beta-HfMo2O8; DFT-r2SCAN; static relative permittivity 12.7
Ba3Ga3TaSi2O14 (P321); DFT-r2SCAN; calculated density 5.48 g/cc; formation energy ΔEcp relative to the most competing phases -23 meV atom⁻¹; E_coh per atom 6.03 eV/atom
ScMg4Rh6P6 (Im-3m); a learned potential, quasi-harmonic to first order, on a structure that the potential relaxed and DFT didn't; thermal expansion coefficient along the c axis at room temperature from a machine-learned potential 9.1 10⁻⁶/K
Be2BC (P-3m1); DFT-r2SCAN; calculated E_gap 0.00 eV